Simulation summary

PBEsol gives SbVO₄ in Cmc2₁ an energy of formation of -1.9 eV/atom.
r2SCAN gives KScNb₂O₆ in I4̄2m an energy of formation of -2.8 eV/atom.
PBEsol gives Ga₂Al₂PSb₃ in P1 (P1-ordered, unlike-pair fraction 42%) an energy of formation of -0.2 eV/atom.
optB88-vdW predicts that C₂Cl₄N₃P in Cmcm (remark: doubtful: it includes the strain energy of another functional's geometry) has an energy of formation of -0.3 eV/atom.
r2SCAN predicts that MgZn3W4Se16 in C2 has an energy of formation of -0.4 eV/atom.
rVV10 gives CI₃F in Pnma an energy of formation of -0.3 eV/atom.
AM05 gives Ti₄VC₂N₃ in R3m an energy of formation of -1.3 eV/atom.
HSE06 gives K₂Zn₃Cd₅P₂As₄ in Fmm2 an energy of formation of -0.3 eV/atom.
RPA@r2SCAN gives AuInO₂ in P6₃/mmc an energy of formation of -1.2 eV/atom.
r2SCAN gives BaZn₂ in Imma an energy of formation of -0.2 eV/atom.
WC gives CdHg3PbSe5 in Imm2 (remark: doubtful: it includes the strain energy of another functional's geometry) an energy of formation of -0.3 eV/atom.
r2SCAN+D3(BJ) gives Hf₄Se₅S₃ in Pm (Pm-ordered, unlike-pair fraction 54%) an energy of formation of -1.7 eV/atom.
GAM gives BaTl₂MoWO₈ in R3m (remark: doubtful: it includes the strain energy of another functional's geometry) an energy of formation of -1.9 eV/atom.
r2SCAN predicts that chromium diarsenide in Pa3̄ has an energy of formation of -0.1 eV/atom.
HSE06 gives Zr₃Ir₂RhAl₃ in P6̄2m an energy of formation of -1.1 eV/atom.
r2SCAN+SOC predicts that YGaGe in P63/mmc has an energy of formation of -0.7 eV/atom.
MACE-MPA-0 (machine-learned potential) predicts that Pd₅AuBi₄ in Immm has an energy of formation of -0.2 eV/atom.
PET-MAD-S 1.6 (machine-learned potential) gives CdSb₂ in Pa3̄ an energy of formation of 0.1 eV/atom.
r2SCAN+D3(BJ) predicts that BaHg₂Bi₄ in Cmmm has an energy of formation of -0.3 eV/atom.
vdW-DF2 gives In₄PAsSb₂ in I4̄2m (remark: doubtful: it includes the strain energy of another functional's geometry) an energy of formation of -0.1 eV/atom.
LDA gives Zn₇Al in Fm3̄m (remark: doubtful: it includes the strain energy of another functional's geometry) an energy of formation of 0.0 eV/atom.
PBEsol predicts that InAlTe₂ in I4/mcm (input structure in space group I4/mcm) has an energy of formation of -0.3 eV/atom.
r2SCAN predicts that Co₉AuSn₂ in P3̄m1 (remark: doubtful: it includes the strain energy of another functional's geometry) has an energy of formation of 0.2 eV/atom.
r2SCAN predicts that LaSn₂TaO₆ in R3̄ has an energy of formation of -2.5 eV/atom.